Calculated properties

r²SCAN predicts that an Ir_Ni center in NiSi (nickel monosilicide) (space group Pnma, No. 62) (remark: not checked against measurements) has a formation energy relative to the most stable Ir site in the extreme Ni-rich limit, where a native defect has zero formation energy of 0.00 eV, a formation energy relative to the most stable Ir site in the extreme Si-rich limit, where a native defect has zero formation energy of 0.00 eV and a defect formation energy relative to the lowest-energy Ir site, with chemical potentials halfway between their extremes of 0.00 eV.

r²SCAN predicts that Ir on Ni's site in NiAl (space group Pm-3m) (remark: not checked against measurements) has a formation energy relative to the most stable Ir site in the extreme Ni-rich limit, where a native defect has zero formation energy of 0.00 eV, a formation energy relative to the most stable Ir site in the extreme Al-rich limit, where a native defect has zero formation energy of 0.00 eV and a defect formation energy relative to the lowest-energy Ir site, with chemical potentials halfway between their extremes of 0.00 eV.

r²SCAN gives an Ir_Cu center in CuAl2 (copper dialuminide) (space group I4/mcm, No. 140) (remark: not checked against measurements) a formation energy relative to the most stable Ir site in the extreme Cu-rich limit, where a native defect has zero formation energy of 0.00 eV, a formation energy relative to the most stable Ir site in the extreme Al-rich limit, where a native defect has zero formation energy of 0.00 eV and a defect formation energy relative to the lowest-energy Ir site, with chemical potentials halfway between their extremes of 0.00 eV.